DFT results

Crystal	Space group	Case	Method	Computed band gap E_g [eV]
Pb3SeTe2	Immm	ε_biax = -1% in the (001) plane	GLLB-SC	1.06